Formula	Theory	Remark	Single-path hopping rate in the second most favorable direction at 25 °C [s⁻¹]	Single-path hopping rate in the second most favorable direction at 100 °C [s⁻¹]	Single-path hopping rate in the second most favorable direction at 250 °C [s⁻¹]	Single-path hopping rate in the second most favorable direction at 400 °C [s⁻¹]
single Y adatom on the W(100) surface	transition-state theory on RPBE with r2SCAN+rVV10's prefactor	the same calculation in r2SCAN+rVV10 missed its lab check on barriers	2.5e-05	0.068	550	81000